DFT results

Within DFT-r2SCAN, PtHgF6 (#148) (lattice fixed to that of NiHgF6) is found to have a mean distance to the nearest neighbour of 1.980 Å and a mean distance from the Pt site to its 6 nearest neighbours of 1.937 Å.
La2C2As4ClF (#6) was studied in DFT-r2SCAN, where its calculated smallest direct gap equals 1.096 eV.
MnTiMoCo (#99) was studied in DFT (LDA), where its calculated band gap equals 0.0 eV.
In2Ga5Bi7 (#160) was studied in DFT-PBEsol, where its density of states within about 0.4 eV of the Fermi level equals 0.143 states/eV per atom.
Ni3Si4 (#12) (+2.4% isotropic strain within the (010) plane) was studied in DFT-PBEsol (remark: doubtful: the k-mesh, or the interpolation on it, may be too coarse), where its density of states within about 0.2 eV of the Fermi level equals 0.320 states/eV per atom.
Within DFT-PBEsol, TaMo15 (#221) is found to have a volume of 15 Å³/atom.
Within DFT-PBEsol, In5GaSb6 (#21) (+1% isotropic strain within the (010) plane) is found to have a volume of 34 Å³/atom.
CoAu3 (#221) (lattice fixed to that of CoPt3) was studied in DFT-HSE06 (remark: doubtful: the run may have ended in a false, metastable or unconverged electronic or spin state), where its net magnetic moment equals 0.6 μB/atom.
NpSi3 (#123) was studied in PET-OMat-S (machine-learned potential), where its volume equals 16 Å³/atom.
SrMoS4 (#141) (+1.5% isotropic strain within the (001) plane) was studied in GLLB-SC, where its mean electron effective mass equals 0.74 m_e.
Within DFT-PBEsol, Sr2CuAuO4 (#12) is found to have a volume of 15 Å³/atom.
Within HSE12, VNb2Cr2N5 (#44) is found to have a net magnetic moment of 0.6 μB/atom.
RuSb4 (#20) was studied in optB88-vdW (remark: doubtful: the gap is so narrow that the bands may be crossed or inverted), where its calculated smallest direct gap equals 0.186 eV.
C6H6N4O2 (#2) (at 4 GPa) was studied in r²SCAN+D3(BJ) (remark: doubtful: the cell isn't fully relaxed), where its hole mass (harmonic mean over directions) equals 4.459 m_e.
Pd5PbP (#123) was studied in TM, where its density of states within about 0.2 eV of the Fermi level equals 0.410 states/eV per atom.
Ge5Te6 (#166) was studied in rev-vdW-DF2, where its formation energy equals -0.1 eV/atom.
Within r²SCAN+D3(BJ), AuCl3 (P21/c) is found to have a mean electron effective mass of 2.01 m_e.
Bi3SbV4O16 (#3) (-1.6% isotropic strain within the (100) plane) was studied in DFT-PBEsol (remark: doubtful), where its hole mass (harmonic mean over directions) equals 1.548 m_e.
Within MACE-MPA-0+D3(BJ) (machine-learned potential), ScAl6GaN8 (P3m1) (+2.4% uniaxial strain along [0001]) is found to have an energy relative to the unstrained cell of 5.093 meV/atom and a uniaxial stress, positive in tension of 6.399 GPa.
Within vdW-DF, PbSnTeSe (#25) (-1.5% uniaxial strain parallel to [100]) is found to have a calculated band gap of 0.2 eV.
PbSrNBr (R3m) was studied in rev-vdW-DF2, where its onset of strong absorption (10 per μm) equals 2.476 eV, its reflectance at 589 nm equals 26.97 %, its refractive index at 589 nm equals 3.158, its extinction coefficient at 589 nm equals 0.098, its refractive index at 193 nm equals 1.378 and its extinction coefficient at 193 nm equals 1.827.
Sc2OS2 (P4/nmm) (+1.2% biaxial strain in the (001) plane) was studied in DFT-r2SCAN, where its strain normal to the (001) plane equals -0.745 %.
Bi2YInO6 (#7) was studied in DFT-r2SCAN (remark: doubtful), where its hole mass (harmonic mean over directions) equals 2.217 m_e.
WCr2PtP (#123) was studied in DFT-HSE06, where its calculated band gap equals 0.0 eV.
Within DFT (LDA), MgSbTe2Br (#12) is found to have a volume of 30 Å³/atom.
Within N12-SX, Sr5N2Se2 (#12) (at 6 GPa) is found to have a calculated band gap of 1.7 eV.
Within MACE-MPA-0 (machine-learned potential), Ti5Co6Cu (#71) (remark: without LO-TO splitting) is found to have a highest zone-center phonon frequency of 304 cm-1.
Mn5CuGe2 (#38) (-1% uniaxial strain parallel to [010]) was studied in PBEsol+DMFT, where its largest lasting moment of a d shell in the paramagnet equals 3.161 μB and its largest instantaneous moment of a d shell equals 3.410 μB.
Within DFT-PBEsol, Mg4In3Cd (P4/mmm) is found to have a formation energy of -0.1 eV/atom.
Within MS0, TaNb3Ni8Cu4 (#42) (at 2.5 GPa) is found to have a density of states within about 0.4 eV of the Fermi level of 0.548 states/eV per atom.
c-TiS2 (-2.4% [001] uniaxial strain, lateral dimensions fixed) was studied in DFT-PBEsol, where its energy relative to the unstrained cell equals 3.709 meV/atom and its uniaxial stress, positive in tension equals -2.104 GPa.
KRbCd2Co2Cl12 (#5) was studied in DFT-PBEsol, where its formation energy equals -1.1 eV/atom.